{"compound": "NbVO4", "space_group": "P21/c, monoclinic", "method": "r2SCAN+U, with HSE06's ε∞", "wavenumber of the highest vibrational mode at the Brillouin zone center with TO–LO splitting [cm-1]": 833, "maximum refractive index n over all polarization directions": 2.47}
{"compound": "cubic barium tin oxide", "method": "evGW0", "calculated VBM–CBM gap [eV]": 3.5, "experiment": "band gap = 2.99 eV (cubic perovskite, single crystal, 297 K, indirect, optical transmission)"}
{"compound": "La2Pd12As7", "space_group": "P-3, trigonal", "method": "r²SCAN", "mean atomic volume [Å^3/atom]": 17}
{"compound": "In2SbP", "space_group": "I-42d", "method": "perturbation theory (r2SCAN)", "high-frequency dielectric constant used as input to AMSET": 12.7}
{"compound": "LiAg6Cd", "space_group": "C2/m, monoclinic", "method": "r2SCAN, with independent particles", "extinction coefficient k of the film at 193 nm": 1.22, "thin-film refractive index (n) at λ = 193 nm": 0.91, "thickness for OD 3 at 193 nm [nm]": 92}
{"compound": "Li2CaGeO4", "space_group": "I-42m", "system": "temperature: 300", "method": "Boltzmann equation in the hybrid HSE06", "average lattice thermal conductivity at 300 K from the Boltzmann transport equation (HSE06) [W m⁻¹ K⁻¹]": 6.35, "lattice thermal conductivity along the least conductive direction at 300 K (BTE, HSE06) [W m⁻¹ K⁻¹]": 4.65, "lattice thermal conductivity anisotropy ratio κ_max/κ_min at 300 K (BTE, HSE06)": 1.55, "mean relative phonon linewidth at 300 K (BTE, HSE06) [%]": 2.32, "relative weight of the Wigner coherence term in κ_lat at 300 K (BTE with the HSE06 hybrid functional) [%]": 6.13}
{"compound": "BiInO4", "space_group": "P21/c, monoclinic", "method": "r²SCAN", "shear modulus G [GPa]": 67, "elastic modulus [GPa]": 175}
{"compound": "chalcopyrite CdGeP2", "space_group": "I-42d", "method": "HSE06", "aa component of the lattice thermal conductivity tensor at 300 K (phonon Boltzmann equation, DFT-HSE06) [W m⁻¹ K⁻¹]": 15.59, "lattice thermal conductivity κ_b at 300 K from HSE06 BTE calculations [W m⁻¹ K⁻¹]": 15.59, "κ_L,c (300 K, BTE, HSE06) [W m⁻¹ K⁻¹]": 15.59, "phonon mean free path at 50% cumulative lattice thermal conductivity at 300 K (BTE, HSE06) [nm]": 380.6, "κ_L,avg (300 K, isotopically pure, BTE, HSE06) [W m⁻¹ K⁻¹]": 16.17, "τ_4ph⁻¹/τ_tot⁻¹ for heat-carrying phonons at T = 300 K (HSE06, Boltzmann equation) [%]": 10.4, "experiment": "thermal conductivity = 11 W/(m K) (chalcopyrite, 300 K), thermal conductivity = 11 W/(m K) (298 K)"}
{"compound": "MgPd2", "space_group": "Pnma, orthorhombic", "method": "anisotropic Eliashberg theory in r2SCAN", "superconducting transition temperature from anisotropic Eliashberg theory with the r2SCAN functional [K]": 0.0}
{"compound": "(013) Li4MgHg3 surface", "space_group": "Immm, orthorhombic", "method": "r²SCAN", "work function φ [eV]": 3.1}
{"compound": "SrSc2Te4", "space_group": "Pnma, orthorhombic", "method": "r²SCAN", "shear modulus G [GPa]": 25, "elastic modulus [GPa]": 64}
{"compound": "(10-11) SrCd2P2 surface", "space_group": "P-3m1, trigonal", "method": "r²SCAN", "IP [eV]": 3.9}